Q: What does DFT-r2SCAN give for filled skutterudite TbFe4P12?
A: The incompressibility is 167 GPa.

Task: estimate the DFT-r2SCAN result for Ti6GeSb2 (P-62m, no. 189).
Answer: incompressibility 127 GPa

Task: estimate the DFT-r2SCAN result for Gd2Mo3O12 (C2/c).
Answer: incompressibility 76 GPa

Task: estimate the DFT-r2SCAN result for RhPtSb2 (P-3m1, no. 164).
Answer: incompressibility 148 GPa